With DFT (PBEsol), we obtain for the band of the bend of OH bonded to Si (mixed with the Si-O stretch of OH bonded to Si; the lower in wavenumber of 2 such; 3 modes per cell) at the reacting site after the step O-H* + Hf(OMe)4 → O-Hf(OMe)3* + MeOH on Q³ α-cristobalite SiO<sub>2</sub>(101) surface (4.9 SiOH nm⁻²) (1.6 nm² cell) (remark: such values missed their lab check in r2SCAN+rVV10; the product may have lower forms) a harmonic wavenumber (intensity-weighted mean) of 881 cm-1.